| formula | space group | system | theory | remark | result |
|---|---|---|---|---|---|
| gas-phase dissociation Rh(hfac)(CO) → Rh(CO) + hfac | - | hfac: hexafluoroacetylacetonato | B2GP-PLYP-D3(BJ)//ωB97X-D3(BJ) | not checked against measurements | bond dissociation energy at 0 K 3.78 eV |
| amorphous InGaZnO4 | - | O atom (neighbours Zn at 1.93 Å (which has 4 O), Zn at 1.99 Å (4 O), Zn at 2.17 Å (4 O), In at 2.21 Å (4 O); 2.41 Å from the defect) at an O vacancy holding two H (charge +1; as two H on metals; the missing O was bonded to 2 In, 1 Ga and 1 Zn; nearest metals In at 2.1 Å, Zn at 2.2 Å, Ga at 2.3 Å, In at 2.7 Å and Zn at 3.1 Å) | HSE06 on r2SCAN geometries | a learned potential made the glass; the structure isn't a minimum in HSE06; this form is never the stable one in HSE06 | isotropic ¹⁷O hyperfine coupling -46.3 MHz; principal ¹⁷O hyperfine value (smallest in size) -21.2 MHz; principal ¹⁷O hyperfine value (middle in size) -21.5 MHz; principal ¹⁷O hyperfine value (largest in size) -96.2 MHz |
| gas-phase dissociative electron attachment e⁻ + SiH2Me2 → SiHMe2⁻ + H | - | - | ωB97M-V//ωB97X-D3(BJ) | not checked against measurements | thermochemical threshold energy at 0 K 3.01 eV |
| unsupported w-AlN(10-10) film (P6_3mc, 6 cation layers) | - | at +2% biaxial strain, bare | r2SCAN+rVV10 | not checked against measurements | mean bond length of N bound to 3 cations (at the surface) 1.80 Å; mean Bader charge of N bound to 3 cations (at the surface) -2.35 e; mean bond length of N bound to 4 cations (at the surface) 1.87 Å; mean Bader charge of N bound to 4 cations (at the surface) -2.42 e |
| S/Cu(110) with 8.4 S atoms nm⁻² adsorbed on the originally clean surface | - | 0.72 nm² cell | r2SCAN+rVV10 | a rebuilt layer, which a real surface needn't reach; from a provisional projection | mean S-Cu ICOHP (added S bonded to 4 Cu) -2.03 eV; mean S-Cu bond order ICOBI (added S bonded to 4 Cu) 0.29 |
| Mo(100) with one Mo atom 1.4 Å below the surface replaced by In | - | - | r2SCAN+rVV10 on rescaled rev-vdW-DF2 geometries | the same calculation in rev-vdW-DF2 missed its lab check on pure metals | substitution energy (In taken from gaseous InH3 minus 3/2 H2, Mo returned to solid Mo) -1.48 eV; segregation energy (from the like site 4.6 Å deep, negative if this site is favored) -0.69 eV |
| gas-phase reaction CH3CH(OH)CH2NCH2 → CH3CH(CH2)OH + CH2N | - | - | r2SCAN-D4//PBE0-D3(BJ) | not checked against measurements | reaction enthalpy at 298 K 285.4 kJ/mol |
| hydrogenated amorphous silicon carbide (SiC:H) with 42% H (modelled as Si40C44H60) | - | reaction Si-Si + HCl → Si-Cl + H-Si of one molecule with one Si-Si bond, at one 2.39 Å bond picked as typical, with the attacked Si bonded to 2 C and 2 Si, and the leaving Si to 1 H, 2 C and 1 Si at angles of 98°, 116° and 116° to the bond | r2SCAN+rVV10 | barely checked against measurements; the glass is a bond-switching model; probably about 0.2 eV too low, to judge by coupled cluster on molecules | transition-state energy (relative to the free gas and the empty glass) 1.24 eV; activation barrier (from the molecule's lowest state beside the bond) 1.05 eV |
| a-InZnO (In:Zn = 1:1) | - | O atom (bonded to 1 In and 2 Zn; 3.50 Å from the defect) at interstitial H (charge -1; as H on metal; nearest metals Zn at 1.7 Å, In at 1.8 Å, In at 3.1 Å, Zn at 3.1 Å and In at 3.3 Å) | HSE06 on r2SCAN geometries | such values missed their lab check; a learned potential made the glass; usually not the lowest form at this charge; includes a lasting rearrangement of the glass | quadrupole coupling C_Q of ¹⁷O 4.52 MHz |
| monoclinic hafnium oxide | P21/c, #14 | Al–N complex (AlHf–NO), charge +1, spin 1/2, on the O site with 3 Hf at a mean 2.08 Å, about C1 symmetry, nucleus: Hf with 7 O at 2.03 to 2.27 Å, 4.38 Å from the atom with the most spin | DD-PBE0 on HSE06 geometries | this charge is never the stable one | net spin on the atom (in its Voronoi cell) 0.002 electrons |
| gaseous Ta(OMe) | - | name: methoxotantalum | ωB97M-V//ωB97X-D3(BJ) | not checked against measurements | vertical ionization energy 6.72 eV; vertical electron affinity 0.17 eV; adiabatic electron affinity 0.29 eV; anion vertical detachment energy 0.37 eV |
| 9-cation-layer unsupported (100) slab of anatase TiO2 (space group I41/amd) | - | bare | r2SCAN+rVV10 | not checked against measurements | mean bond length of O bound to 2 cations (at the surface) 1.83 Å; mean Bader charge of O bound to 2 cations (at the surface) -1.03 e; mean bond length of O bound to 3 cations (at the surface) 2.00 Å; mean Bader charge of O bound to 3 cations (at the surface) -1.25 e |
| gaseous SnH2(tBu) | - | name: (tert-butyl)dihydridotin | binary-encounter-Bethe (BEB) theory on Hartree-Fock orbitals with an ωB97M-V threshold | not checked against measurements | electron-impact ionization rate coefficient (Maxwellian electrons, kT = 2 eV) 7.2e-16 m³/s; electron-impact ionization rate coefficient (Maxwellian electrons, kT = 3 eV) 4.5e-15 m³/s; electron-impact ionization rate coefficient (Maxwellian electrons, kT = 5 eV) 2.5e-14 m³/s; electron-impact ionization rate coefficient (Maxwellian electrons, kT = 10 eV) 1.2e-13 m³/s |
| hydroxylated wurtzite ZnO(0001), with 5.6 bridging OH per nm² | - | reaction O-ZnEt* + OH → O-Zn(OH)* + Et (ligand's substitution by a radical; following O-H* + ZnEt2 → O-ZnEt* + C2H6; the grafted Zn is bonded to one O and one OH of the surface), 1.08 nm² cell | rev-vdW-DF2//r2SCAN+rVV10 | not checked against measurements; no saddle was found; the polar slab has an unscreened field; the surface has already gained unpaired spins | activation barrier (from the adsorbed state) 0.74 eV |
| S in place of one Ni atom 0.5 Å below the Ni/Si-terminated NiSi(111) surface | - | axes b < a < c, S relaxes off the site | RPBE on rescaled rev-vdW-DF2 geometries | the same calculation in rev-vdW-DF2 missed its lab check on pure metals; metastable, as the impurity lies lower away from the site | substitution energy (S taken from gaseous H2S minus H2, Ni returned to ferromagnetic solid Ni) 0.51 eV; segregation energy (from the like site 4.0 Å deep, negative if this site is favored) -2.85 eV |
| two-atom system of uncharged N and Sc in free space | - | lowest electronic state found, head-on collision, by centre-of-mass energy | scalar-relativistic Hartree-Fock | not checked against measurements; the basis may hold a barely bound electron too tightly | distance of closest approach (at 300 eV) 0.546 Å |
| antipolar orthorhombic (Pbca) ZrO2 with Y on 6.25% of the cation sites and Ta on 6.25% of the cation sites | - | stress-free, one quasi-random Zr28Y2Ta2O64 cell | r2SCAN | not checked against measurements | energy relative to the polar Pca21 phase -10.2 meV per formula unit |
| 4H-silicon carbide | - | C monovacancy (VC), 4H polytype, charge +1, spin 1/2, on the quasi-cubic site of C, about Cs symmetry, nucleus: Si with 4 C at 1.88 to 1.90 Å, 3.03 Å from the atom with the most spin, mean of 2 alike | HSE06 | the isotropic part lacks core polarization | principal ²⁹Si hyperfine value (smallest in size) -13.0 MHz; principal ²⁹Si hyperfine value (middle in size) -13.1 MHz; principal ²⁹Si hyperfine value (largest in size) -18.1 MHz |
| gas-phase reaction B(OH) → B + OH | - | - | ωB97M-V//PBE0-D3(BJ) | not checked against measurements | bond dissociation enthalpy at 298 K 666.2 kJ/mol; Gibbs energy of reaction at 298 K and 1 bar 631 kJ/mol; Gibbs energy of reaction at 500 K and 1 bar 607 kJ/mol; Gibbs energy of reaction at 700 K and 1 bar 582 kJ/mol |
| Ti-substituted ZrO2 (monoclinic, P21/c) with a Ti cation fraction of 12.5% | - | clamped to the polar phase's (111) plane at 0% biaxial strain, in its own lowest orientation, one quasi-random Zr28Ti4O64 cell | r2SCAN | not checked against measurements; the monoclinic phase is strongly distorted | shortest edge of the pseudocubic cell 5.072 Å; middle edge of the pseudocubic cell 5.168 Å; longest edge of the pseudocubic cell 5.414 Å |
| bcc niobium | - | r2SCAN structure | r2SCAN | - | ballistic conductance per area (across the (001) plane) 1.93 ×10¹⁵ S/m²; ballistic conductance per area (across the (110) plane) 1.87 ×10¹⁵ S/m²; ballistic conductance per area (across the (111) plane) 1.87 ×10¹⁵ S/m² |
| gas-phase reaction HfBr4 → HfBr3 + Br | - | - | PBE0-D3(BJ) | - | Hf-Br distance to the leaving ligand in the reactant 2.449 Å; total Wiberg-Mayer bond order to the leaving ligand 1.13; relaxed force constant of the bond that breaks 223 N/m; Bader charge on the leaving ligand in the reactant -0.57 e; electronic dissociation energy to unrelaxed fragments 474 kJ/mol |
| the gas-phase reaction Hf(CH3)2Cp2 + Si(O)(OSiH3)2 → Hf(OSi(CH3)(OSiH3)2)(CH3)Cp2 | - | second reactant: a molecular model of a silanone, which is an Si=O; surface modeled: silica | ωB97X-D3(BJ) | - | Hf-C distance (reacting bond in the first reactant) 2.25 Å; Hf-C Mayer bond order (reacting bond in the first reactant) 1.07; Hirshfeld charge on the Hf in the first reactant 0.53 e |
| amorphous SiO2 with 4.1 OH per nm² | - | HfCl4 adsorbed on a full inhibitor layer of dichlorodimethylsilane (bound by SiMe2Cl2 + H* → SiC2H6Cl* + HCl; 2.8 per nm²), 1.45 nm² cell | transition-state theory on ωB97M-V//r2SCAN+rVV10 | not checked against measurements; one patch of a glass that a learned potential made; the slab has a lower form; with estimated vibrations | log10 of the rate constant of molecular desorption in s⁻¹ (150 °C) 10.7; log10 of the rate constant of molecular desorption in s⁻¹ (250 °C) 12.1; log10 of the rate constant of molecular desorption in s⁻¹ (350 °C) 13.0 |